With ωB97X-D3(BJ), we obtain for gaseous (CF3)2CHOH⁺ (doublet, cation of: hexafluoroisopropanol) a longest C–F bond length of 1.336 angstrom.